According to DFT-r2SCAN, CdHg4Te5 [I-4] has a lowest optical phonon frequency at Γ (imaginary shown as negative) of 22.31 cm^-1, a lattice thermal conductivity (κ_xx + κ_yy + κ_zz)/3 at 300 K of 0.769 W/mK, a phonon thermal conductivity κ_ph in the plane normal to c at 300 K of 0.786 W/mK, a lattice contribution to the c-axis thermal conductivity at 300 K of 0.737 W/mK and a κ_l,avg (300 K, no isotope scattering) of 0.770 W/mK.

At the DFT-HSE06 level, LiSc2TaO6 [R3] (ε_biax = +2.25% in the (0001) plane) shows a lowest optical phonon frequency at Γ (imaginary shown as negative) of 150.2 cm^-1.